First-principles data

An O atom (bonded to C and Si; one of 2 alike) of intact adsorbed Si(OEt)4 on pristine (001) facet of m-HfO2 (adsorption density 0.95 nm⁻²) was studied in PBEsol ΔSCF on r2SCAN+rVV10 geometries (remark: its lab check passed, but had no case like this; the surface is metastable, as it has a lower form; partly dissociated, with a bond stretched by over 18%; at best metastable, as a reacted form is lower), where its O 1s binding energy (referenced to the vacuum level of the adsorbate-free surface, calibrated to one measured line) equals 537.72 eV and its O 1s CLS relative to the substrate component equals 1.53 eV.